| Crystal | System | Method | Ir-C distance (bond that the reaction breaks) [Å] | Ir-C Mayer bond order (bond that the reaction breaks) | H-N distance (bond that the reaction breaks) [Å] | H-N Mayer bond order (bond that the reaction breaks) | Ir-N distance (bond that the reaction forms) [Å] | Ir-N Mayer bond order (bond that the reaction forms) |
|---|---|---|---|---|---|---|---|---|
| product complex of the gas-phase protolysis Ir(EtCp)(CO)2 + N2H4 → Ir(NH2NH)(CO)2 + EtCpH | singlet; EtCpH: 1-ethylcyclopentadiene | ωB97X-D3(BJ) | 3.79 | 0.00 | 3.78 | 0.00 | 2.03 | 1.32 |